Simulation summary

bare Ir(111) surface, surface Ir atom (bonded to 9 Ir, and to Cl of the adsorbate; level with the adsorbate-free surface's top heavy atom; one of 5 alike) beside reacted GeCl4 (split into Cl3Ge (on Ir) and Cl (on Ir)), coverage 0.98 per nm²; r²SCAN on r²SCAN+rVV10 geometries (remark: other products may be lower); ground-state QTAIM charge of Ir: 0.05 e; net Bader charge of the core-ionized iridium atom, core-hole charge included: -0.10 e; full span of initial-state Ir 4f7/2 XPS shifts within the set of like atoms (highest − lowest): 0.15 eV